Formula	Symmetry	Theory	Result
Ca2N	Fd-3m	DFT-r2SCAN	nearest neighbours (Ca–N) 2.44 Å
BaSe2S	P-421m	r2SCAN+rVV10	energy of formation -1.24 eV/atom
trigonal Hf3ScC2S2	#156	DFT-r2SCAN	bulk modulus 169 GPa
orthorhombic Au3YCa2	#65	DFT-r2SCAN	bulk modulus 66 GPa
Ag4Si	P-421c	DFT-r2SCAN	plasma frequency 1.46 eV; rms Fermi velocity 4.25 ×10⁵ m/s; resistivity times mean free path 107 ×10⁻¹⁶ Ω m²; lowest plasma frequency 1.44 eV; highest plasma frequency 1.46 eV; resistivity times mean free path along best axis 105 ×10⁻¹⁶ Ω m²
tetragonal silver tetrachloroaluminate (AgAlCl4)	#82	r2SCAN+rVV10	distance to the next valence band 0.03 eV
Y3MgAu2	P4/mmm	DFT-r2SCAN	shear modulus 26.7 GPa; Young's modulus 70.2 GPa; Poisson ratio 0.32; density 7.70 g/cm³; hydrostatic bulk modulus 60.7 GPa; universal anisotropy index 0.99
monoclinic UTlRb2Te4	#10	r2SCAN+rVV10	theoretical band gap with spin-orbit coupling 0.00 eV
monoclinic AuLa6As5	#12	r2SCAN+rVV10	band centre from the Fermi level (filled shells, As 4s) -10.20 eV; electrons per atom (filled shells, As 4p) 3.8; band centre from the Fermi level (filled shells, As 4p) -2.22 eV
trigonal AlMnMoC	#164	DFT-r2SCAN	largest spin moment within a sphere 2.37 μB
trigonal Ca9O2F14	#147	DFT-r2SCAN	electron density of states mass 0.62 m_e; effective density of conduction states at 300 K 1.2e+19 per cm³; distance to the next conduction band 0.95 eV; hole mass 26 m_e; hole density of states mass 24 m_e; effective density of valence states at 300 K 3e+21 per cm³
tetragonal InPt7Ho12	#140	DFT-r2SCAN	field gradient Vzz (In) 8.93 ×10²¹ V/m²; field gradient's asymmetry (In) 0.00; quadrupole coupling size (In) 167 MHz; highest NQR line (In) 27.8 MHz
Au5Al2	C2/c	DFT-r2SCAN	elastic constant (C44) 30.0 GPa; elastic constant (C55) 34.5 GPa; elastic constant (C66) 37.2 GPa; elastic constant (C15) 18.3 GPa; elastic constant (C25) -6.7 GPa; elastic constant (C35) 21.7 GPa
monoclinic Fe2Cu2Y4Sr2O13	#15	DFT-HSE06	theoretical least direct gap 3.01 eV
orthorhombic RhLa2P	#38	DFT-r2SCAN	states at the Fermi level per eV per atom of its element (La 5d) 0.13; states at the Fermi level per eV per atom of its element (La 4f) 0.026; states at the Fermi level per eV per atom of its element (Rh 4d) 0.11; states at the Fermi level per eV per atom of its element (P 3p) 0.073
triclinic IrCaBO5	#2	DFT-r2SCAN	volume 10.4 Å³/atom